Computed values

Within HSE06, BaCa2MgSi2O8 (P-3) is found to have an electron effective mass of 0.41 m0.

Nb2Co2GaAs (I-42d) was studied in r²SCAN (remark: doubtful), where its electron effective mass equals 1.37 m0.

Hg2Mg5CdTe8 (Pm) was studied in HLE16, where its electron effective mass equals 0.17 m0.

Zr4S7Se (Cm) was studied in TASK (remark: doubtful), where its electron effective mass equals 0.68 m0.

Within r²SCAN, CaZnCdTeO6 (R3) is found to have an electron effective mass of 0.32 m0.

Within LDA, a 2D form of InGaSTe (R3m) (1 ML) is found to have an electron effective mass of 0.17 m0.

A 2D form of BiTe2 (C2/m) (2-layer-thick film) was studied in PBEsol+D3(BJ), where its electron effective mass equals 0.30 m0.

Within r²SCAN+D4, La4Cs4SeS3Te4 (R3m) is found to have an electron effective mass of 0.59 m0.